[r²SCAN] tetragonal pentamolybdenum trisilicide, dilute Sb solute (remark: it replaces Si): solution energy E_sol at solute saturation = 1.55 eV, relaxation volume ΔV_rel = 8.6 Å³ per solute atom
[r2SCAN with HSE06 band edges] Ba4Nb2O9 (P63/m), O vacancy, site 12i at 0.11 0.36 0.61 (remark: further charges may be stable): charge-state transition level (+2/0) referenced to the VBM = 3.60 eV, charge-state transition level (+2/0) under the CBM = 1.56 eV, charge-state transition level (0/-1) referenced to the VBM = 4.43 eV, charge-state transition level (0/-1) under the CBM = 0.73 eV
[r2SCAN with HSE06 band edges] BiTaO4 (Pnna), interstitial Ta (remark: further charges may be stable): charge-state transition level (+5/+1) referenced to the VBM = 3.03 eV, charge-state transition level (+5/+1) under the CBM = 1.42 eV
[r2SCAN+rVV10] NbS3 (Cmcm): energy of exfoliation = 23.5 meV/Å^2, E_exfoliation = 48 meV per atom, exfoliation energy from a more stable stacking = 25.6 meV/Å^2, N(EF) of the monolayer = 0.28 per eV per atom, work function of the layer = 5.09 eV
[r2SCAN with HSE06 band edges] ordered BeTe0.75Se0.25 (P-4m2, no. 115), Be interstitial (remark: further charges may be stable): N_unpaired (q = +2) = 0.00, N_unpaired (q = +1) = 1, N_unpaired (q = 0) = 0.00
[r2SCAN with HSE06 band edges] beta-Ga2O3 (C2/m), interstitial Li, in the growth that favours it most: defect formation energy at mid-gap = 0.61 eV
[HSE06] bixbyite indium sesquioxide (Ia-3, no. 206), complex formed by Mg substituting for In and Mg substituting for In (remark: shallow levels aren't counted): minimum stable charge = -2 e
[r²SCAN] Hf3Al3N (Fd-3m), dilute O solute on N's site (remark: with a chemical potential of -3.4 eV for the replaced atom): solution enthalpy referenced to the pure solute element = -5.01 eV